HSE06 on r2SCAN+rVV10 geometries gives 2H-MoS2 (P63/mmc) with a substitutional Br_S density of 7.7×10²⁰ cm⁻³ (2.08% of the S sublattice) (bulk van der Waals crystal, ordered neutral dopants, lattice fixed at undoped-host r2SCAN+rVV10 values, 3m site, without spin-orbit coupling) (remark: not checked against measurements; another form is close in energy, and other methods may prefer it; unreliable, as the coarse k-mesh may polarize the carriers falsely; its carriers are neither clearly free nor bound) a minority-minus-majority spin splitting of the valence band maximum (VBM) of 0.047 eV and an energy of the minority-spin conduction band edge relative to the majority-spin edge of -0.011 eV.
HSE06 on r2SCAN+rVV10 geometries predicts that Nb_Hf-doped HfS2 (P-3m1) at 11.1% site fraction, 1.7×10²¹ Nb/cm³ (layered crystal in bulk form, neutral dopant superlattice, r2SCAN+rVV10 cell parameters of the undoped host, SOC excluded) (remark: not checked against measurements; unreliable, as the coarse k-mesh may polarize the carriers falsely; its carriers are neither clearly free nor bound) has a minority-minus-majority spin splitting of the valence band maximum (VBM) of 0.002 eV.